Simulation summary

At the DFT (r2SCAN) level, HoIrRhSi₂ (space group P4/nmm, #129) shows a volumetric mass density of 10.61 g/cm³, an energy relative to competing phases of 6 meV per atom and a DOS at the Fermi level of 0.39 per eV per atom.
According to DFT (r2SCAN), GeRh₃Zn₂ (space group P-3m1, #164) has a volumetric mass density of 10.60 g/cm³, an energy relative to competing phases of -13 meV per atom, a cohesive energy of 4.41 eV per atom and a DOS at the Fermi level of 0.22 per eV per atom.
According to DFT (r2SCAN), GaLa₂Rh (space group Amm2, #38) has a volumetric mass density of 7.26 g/cm³, an energy relative to competing phases of 47 meV per atom, a cohesive energy of 4.74 eV per atom and a DOS at the Fermi level of 0.72 per eV per atom.
At the r²SCAN+rVV10 level, BeBr₄Ga₂ (space group P2₁, #4) shows a volumetric mass density of 4.02 g/cm³, an energy relative to competing phases of 71 meV per atom and a cohesive energy of 3.04 eV per atom.
At the DFT (r2SCAN) level, B₂Pd₅ (space group C2/c, #15) shows a volumetric mass density of 10.58 g/cm³, an energy relative to competing phases of 8 meV per atom, a cohesive energy of 4.96 eV per atom and a DOS at the Fermi level of 0.31 per eV per atom. As measured, it has a density of 10.684 g/cm³ (X-ray).
At the optB86b-vdW level, tetragonal F₂Sn shows a volumetric mass density of 4.87 g/cm³ and an energy relative to competing phases of -36 meV per atom. In experiments on F2Sn (monoclinic, C2/c), the density is 4.87 g/cm³ (single crystal).
At the DFT (r2SCAN) level, GaGeMn (space group P4/nmm, #129) shows a volumetric mass density of 6.75 g/cm³, an energy relative to competing phases of 41 meV per atom, a cohesive energy of 3.43 eV per atom and a DOS at the Fermi level of 0.43 per eV per atom.
According to r²SCAN+rVV10, AsRbS₂Ta₂ (space group P6₃/mmc, #194) has a volumetric mass density of 8.34 g/cm³ and a DOS at the Fermi level of 0.15 per eV per atom.